Q: What does r2SCAN meta-GGA give for the (10-10) surface plane of ScPd<sub>6</sub>Sn<sub>2</sub> (space group P-62m, no. 189) (d<sub>slab</sub> = 12.9 Å)?
A: The DOS near E<sub>F</sub> (about ±0.2 eV) is 0.366 states/eV per atom.

Q: What does DFT (PBEsol) give for the (100) surface of Pd8SnSb2 (space group C2/m) (13.8 Å film)?
A: The DOS near E<sub>F</sub> (about ±0.2 eV) is 0.450 states/eV per atom.

Task: estimate the HSEsol result for a (100)-oriented slab of Pt<sub>4</sub>Ni<sub>5</sub> (~8 Å thick ({110} of the parent cubic lattice), outermost Ni replaced by Cu) (remark: doubtful: the cells may be in different spin or electronic states, so their differences needn't come from the stated change).
Answer: DOS near E<sub>F</sub> (about ±0.2 eV) 0.265 states/eV per atom, DOS spin polarization near E<sub>F</sub> 26.03 % and maximum local spin moment 1.266 μ_B

Task: estimate the r2SCAN+SOC result for the (1 0 0) surface plane of BaZn<sub>2</sub>AsSb (space group P4/nmm, no. 129) (d<sub>slab</sub> = 7.3 Å).
Answer: DOS near E<sub>F</sub> (about ±0.2 eV) 0.380 states/eV per atom

Q: What does DFT (PBEsol) give for the (110) surface of Ta2Ni5 (space group Ibam) (11.0 Å film)?
A: The DOS near E<sub>F</sub> (about ±0.2 eV) is 0.723 states/eV per atom.

Task: estimate the HSE06 hybrid DFT result for SnAs (space group P6<sub>3</sub>/mmc, no. 194).
Answer: DOS near E<sub>F</sub> (about ±0.2 eV) 0.207 states/eV per atom and ⟨v<sub>F</sub>⟩ 12.45 10⁵ m/s

Task: estimate the optB88-vdW result for the (110) surface of YScRuAg (space group P4mm) (11.7 Å film).
Answer: DOS near E<sub>F</sub> (about ±0.2 eV) 0.698 states/eV per atom

Task: estimate the vdW-DF3-opt2 result for YPdBi2 (space group P4/nmm).
Answer: DOS near E<sub>F</sub> (about ±0.2 eV) 0.553 states/eV per atom

Task: estimate the r2SCAN meta-GGA result for the (10-10) surface plane of MgZn2-type KNa<sub>2</sub> (d<sub>slab</sub> = 12.7 Å) (remark: doubtful).
Answer: DOS near E<sub>F</sub> (about ±0.2 eV) 0.519 states/eV per atom

Task: estimate the DFT (PBEsol) result for the (1 1 1) surface plane of Se (space group Pm-3m, no. 221) (d<sub>slab</sub> = 16.1 Å) (remark: doubtful).
Answer: DOS near E<sub>F</sub> (about ±0.2 eV) 0.546 states/eV per atom

Task: estimate the HSE06 hybrid DFT result for the (1 0 0) surface plane of Rh<sub>2</sub>PdSi<sub>2</sub> (space group P4/mbm, no. 127) (d<sub>slab</sub> = 13.8 Å).
Answer: DOS near E<sub>F</sub> (about ±0.2 eV) 0.374 states/eV per atom

Q: What does HSE12s give for the (11-20) surface plane of ScZrN<sub>2</sub> (space group R-3m, no. 166) (d<sub>slab</sub> = 4.8 Å)?
A: The DOS near E<sub>F</sub> (about ±0.2 eV) is 0.405 states/eV per atom.

Task: estimate the r2SCAN-L result for the (100) surface of Y2Pd2In (space group P4/mbm) (15.3 Å film).
Answer: DOS near E<sub>F</sub> (about ±0.2 eV) 0.611 states/eV per atom

Task: estimate the rev-vdW-DF2 result for the (1 0 1) surface plane of LaCr<sub>2</sub>P<sub>2</sub> (space group I4/mmm, no. 139) (d<sub>slab</sub> = 7.1 Å).
Answer: DOS near E<sub>F</sub> (about ±0.2 eV) 0.798 states/eV per atom, DOS spin polarization near E<sub>F</sub> -0.66 % and maximum local spin moment 2.627 μ_B

Task: estimate the DFT (PBEsol) result for K<sub>2</sub>NaCdF<sub>6</sub> (space group I4/m, no. 87) (remark: doubtful: the average over energy may be far from the value at the Fermi level itself, and can even change the other way).
Answer: DOS near E<sub>F</sub> (about ±0.2 eV) 0.935 states/eV per atom

Q: What does BEEF-vdW give for the (1 0 0) surface plane of ScAlGe (space group P4/nmm, no. 129) (d<sub>slab</sub> = 3.9 Å)?
A: The DOS near E<sub>F</sub> (about ±0.2 eV) is 0.842 states/eV per atom.